Simulation summary

| formula | symmetry | system | method | remark | result |
|---|---|---|---|---|---|
| RuAg6Pd2 | Immm | - | TM | - | magnetic moment 0.22 μB/atom |
| Co2PdNi | I-4m2 | - | EAM (force field) | - | atomic volume 12.2 Å³/atom |
| MoO2Cl2 | Cc | - | HISS | doubtful | average electron effective mass 1.19 m0 |
| NbPd2Al | P4/mmm | Hg substituting for Al, 1 in 8 | hybrid DFT (HSE06) | doubtful: the average over energy may be far from the value at the Fermi level itself, and can even change the other way | mean density of states in a window of roughly ±0.4 eV centred on EF 0.487 states/eV per atom |
| Pt3B | P6_322 | - | HSE12 | - | mean density of states in a window of roughly ±0.4 eV centred on EF 0.224 states/eV per atom |
| Sn2GeSi11 | Cm | - | hybrid DFT (HSE06) | - | computed widest band gap in the vicinity of the Fermi level 0.531 eV; computed highest occupied to lowest unoccupied eigenvalue gap 0.531 eV |
| Ag2V3S6Se | P-62m | (10-10) surface, 4.7 Å film | DFT (r2SCAN) | - | computed energy gap 0.00 eV |
| CaAuBiSe3(0 0 1) surface | P2_1/m | film thickness 9.5 Å | DFT (r2SCAN) | - | EA 4.62 eV |
| BaSrNCl | R3m | neutral barium vacancy defect, 28-site supercell, all Δμ = 0 relative to the elemental phases | r²SCAN+D3(BJ) | - | formation energy E_f 4.10 eV |
| La2Cu3Ga4Ge | P-4m2 | neutral copper vacancy defect (4-fold site), 40-site supercell, all Δμ = 0 relative to the elemental phases | rMS-RPBEl | doubtful: it includes the strain energy of another functional's geometry | formation energy E_f 0.80 eV |
| Zr5CN4 | Immm | - | PET-OMAD-S (machine-learned potential) | - | polycrystalline shear modulus in the Voigt-Reuss-Hill approximation 138.6 GPa; isotropic Young's modulus in the Voigt–Reuss–Hill (VRH) scheme 346.9 GPa; Poisson's ratio (Voigt–Reuss–Hill average) 0.251; longitudinal acoustic velocity (polycrystalline average) 7.574 km s⁻¹; shear sound speed (polycrystalline) 4.367 km s⁻¹; Debye temperature derived from elastic moduli 631.0 K |
| Cd2ZnS3(1 0 0) surface | Pmn2_1 | film thickness 8.0 Å | hybrid DFT (HSE06) | - | ionization potential 6.67 eV |
| Ni2AuSn2Sb2(10-11) surface | R-3m | film thickness 7.3 Å | DFT (r2SCAN) | - | mean density of states in a window of roughly ±0.2 eV centred on EF 0.419 states/eV per atom |
| Pb3Sn2S2Te3 | Cm | - | PET-OMAD-S (machine-learned potential) | - | atomic volume 29.3 Å³/atom |
| Ti2Mo4Si5 | C2/c | arsenic-on-silicon substitution (next to 6 Mo, 3 Si and 1 Ti), substituted fraction x = 1/20 | BEEF-vdW | - | mean density of states in a window of roughly ±0.4 eV centred on EF 0.655 states/eV per atom |
| ordered PtGe0.5Sn0.5(1 0 0) surface | Pmmn | film thickness 7.9 Å | rVV10 | doubtful | mean density of states in a window of roughly ±0.2 eV centred on EF 0.501 states/eV per atom |
| wurtzite BP(10-10) surface | - | film thickness 13.8 Å | DFT (LDA) | - | EA 4.71 eV |
| AcLaTl2Te2Se2 | P2/m | - | SevenNet-l3i5 (machine-learned potential) | - | formation enthalpy -1.29 eV/atom |
| BaGe7P12 | R-3 | antimony-on-germanium substitution (6-fold site), substituted fraction x = 1/14 | optB88-vdW | doubtful: it includes the strain energy of another functional's geometry | substitution energy 0.71 eV |
| NiAgAl2 | P4/mmm | (110) surface, 10.2 Å film | DFT (r2SCAN) | - | WF 4.68 eV |
| Ba2SnBi2 | Immm | - | HISS | - | computed energy gap 0.00 eV |
| Ti4GaC2Se(11-20) surface | P-6m2 | film thickness 6.3 Å | DFT (PBEsol) | - | WF 3.59 eV |
| TiCo3(1 0 0) surface | I4/mmm | film thickness 5.3 Å | DFT (PBEsol) | - | ⟨dNN⟩ 2.447 angstrom; z_max − z_min of the slab's atomic positions 3.558 angstrom; minimum interatomic distance 2.409 angstrom |
| Ir2Co | C2/m | - | hybrid DFT (HSE06) | doubtful: it includes the strain energy of another functional's geometry | formation enthalpy -0.03 eV/atom |